W3Co2Al3 (No. 189), +2.4% equibiaxial strain in (11-20)
functional: DFT-r2SCAN
unit-cell parameter a: 7.040 Å
lattice constant c: 2.785 Å
density ρ: 10.70 g/cm^3
average distance from each atom to its closest neighbor: 2.566 Å
minimum distance from Co to its nearest neighbors: 2.532 Å
longest Co–X distance (X = first-shell neighbor): 2.785 Å

Sn2SiSe3S (No. 9)
functional: MACE-MPA-0 (machine-learned potential)
bulk modulus B: 11 GPa

Mn2FePdNi2 (P3m1)
functional: SOGGA
DOS within ~0.2 eV of E_F: 1.175 states/eV per atom
electron spin polarization in an energy window around E_F: -16.66 %
highest spin moment of any atom: 3.276 Bohr magnetons

Li2HgSnS2Te2 (Ama2)
functional: B3PW91
computed bandgap: 0.6 eV

Li3CuF6 (No. 146)
functional: BEEF-vdW
highest spin moment of any atom: 1.081 Bohr magnetons

Na2InGaTe4 (Amm2)
functional: MACE-MPA-0 (machine-learned potential)
remark: without LO-TO splitting
highest phonon wavenumber at q = 0 (without LO–TO splitting): 177 cm-1

Sn6Ge5Si (No. 156), -1.6% equibiaxial strain in (0001)
functional: GFN1-xTB (tight binding)
ΔE vs. the undeformed cell: 3.713 meV/atom
mean in-plane stress (negative in compression): -1.291 GPa

KZn4P3 (No. 166)
functional: DFT-PBEsol
enthalpy of formation: -0.3 eV atom⁻¹

TiZrAl4 (No. 216)
functional: PET-OMAD-S (machine-learned potential)
enthalpy of formation: -0.4 eV atom⁻¹

Mg3STe2 (No. 156)
functional: PET-OMAD-S (machine-learned potential)
Hill-averaged shear modulus G_H: 11.57 GPa
VRH Young's modulus: 31.58 GPa
elastic constant C11: 55.46 GPa
elastic constant C12: 32.37 GPa
elastic constant C13: 28.71 GPa
elastic constant C33: 60.00 GPa

CrIr7 (No. 225)
functional: PBEsol+DMFT
largest long-lived d-shell local moment in the paramagnetic state: 1.286 Bohr magnetons
instantaneous d-shell moment (maximum over sites): 2.419 Bohr magnetons
quasiparticle mass enhancement: 1.551

Co2FeNi6 (No. 12)
functional: EAM (force field)
remark: without LO-TO splitting
highest phonon wavenumber at q = 0 (without LO–TO splitting): 304 cm-1